{"formula": "hydroxylated α-Al2O3(0001) (15.3 bridging OH nm⁻²)", "case": "reaction O-TaCl4* + H2O → O-TaCl3(OH)* + HCl (co-reactant's ligand exchange; following O-H* + TaCl5 → O-TaCl4* + HCl; the grafted Ta is bonded to one O and two OH of the surface), 1.37 nm² cell", "xc": "r2SCAN+rVV10", "remark": "charges from the smooth valence density", "Bader charge of the reacting Ta atom at the transition state [e]": 2.76, "Bader charge of the reacting Cl atom at the transition state [e]": -0.74, "Bader charge of the reacting O atom at the transition state [e]": -1.28, "Bader charge of the reacting H atom at the transition state [e]": 0.66}
{"formula": "decomposition of adsorbed Ir(cyclo[C(CH2CH2)CHCHCHCH])(1,5-cyclooctadiene) to adsorbed Ir(1,5-cyclooctadiene) and adsorbed cyclo[C(CH2CH2)CHCHCHCH] on the (100) surface of iridium", "case": "cod: 1,5-cyclooctadiene", "xc": "rev-vdW-DF2", "remark": "this method puts whole depositions too far uphill; an adsorbate's ring lies on the surface, and has nearly left its metal", "reaction energy (each species adsorbed separately) [eV]": -1.09}
{"formula": "gas-phase insertion TaH3Cp2 + SiH2 → TaH2(SiH3)Cp2", "xc": "ωB97X-D3(BJ)", "Ta-H distance (broken bond, in the product) [Å]": 3.45, "Ta-H Mayer bond order (broken bond, in the product)": 0.00, "Ta-Si distance (new bond in the product) [Å]": 2.58, "Ta-Si Mayer bond order (new bond in the product)": 0.92, "Si-H distance (new bond in the product) [Å]": 1.50, "Si-H Mayer bond order (new bond in the product)": 0.93}
{"formula": "C diffusion along the Σ27 (115)[1-10] symmetric tilt grain boundary in fcc Cu", "xc": "DFT (r2SCAN)", "remark": "this method missed its lab check", "segregation energy from its most stable site in bulk Cu (negative if bound) [eV]": -0.55}
{"formula": "unsupported 6-cation-layer slab model of the (100) surface of cubic fluorite CeO2 (Fm-3m)", "case": "in-plane lattice relaxed, with areas as cut, bare", "xc": "one-shot HSE06 on r2SCAN+rVV10 orbitals and geometries", "remark": "not checked against measurements; one-shot gaps come out too wide in this compound; the k-mesh can miss a band edge", "electron affinity (from the bulk band edge, mean of both faces) [eV]": 3.85}
{"formula": "rutile GeO2", "sg": "P42/mnm", "case": "Si on Ge's site next to a vacancy of Ge, charge -2, spin 1, about C1 symmetry, nucleus: O with 3 Ge at 1.88 to 1.93 Å, 2.48 Å from the atom with the most spin", "xc": "hybrid DFT (HSE06)", "isotropic ¹⁷O hyperfine coupling a [MHz]": -7.47, "axial ¹⁷O hyperfine coupling b (A∥ = a + 2b) [MHz]": -6.27, "quadrupole coupling eQVzz/h of ¹⁷O [MHz]": 7.16, "field-gradient asymmetry η": 0.10, "net spin on the atom (in its Voronoi cell) [electrons]": 0.066, "net s spin on the atom (in its PAW sphere) [electrons]": 0.002}
{"formula": "ordered Hf0.5Zr0.5O2", "sg": "Pc, #7", "case": "W_Hf-Sc_Hf, an ordered alloy, in its lowest form at each charge", "xc": "hybrid DFT (HSE06)", "remark": "the supercell may bias an open shell's anisotropy; it may have changed its form; not checked against measurements", "transition level above the valence band top at +2% biaxial strain in the (001) plane (0/-1) [eV]": 3.717}
{"formula": "a-In–Ga–Zn–O with cation ratio In:Ga:Zn = 2:1:2", "case": "Zn atom (bonded to 3 O; to 4 O without the defect; 1.46 Å from the defect) at an O vacancy (charge 0; the missing O was bonded to 1 In and 3 Zn; nearest metals Zn at 1.5 Å, In at 1.9 Å, Zn at 2.3 Å, Zn at 2.5 Å and Zn at 3.7 Å)", "xc": "DFT (r2SCAN)", "remark": "not checked against measurements; a learned potential made the glass; with the core hole its sign may differ", "initial-state Zn 1s binding-energy shift (relative to its element's mean in the defect-free film) [eV]": 0.84, "initial-state Zn 1s binding-energy shift (relative to the same atom without the defect) [eV]": 0.87}